Calculations on HfVNi2Ge2 (space group Pmm2) (SL with (m, n) = (1, 1)) with GGA-PBEsol yield a cell volume per atom of 13.9 Å3/atom.